crystal, symmetry, functional, highest principal refractive index at 532 nm
B3LaO10Sr4, #8, "r2SCAN with the gap of HSE06, with independent particles", 1.74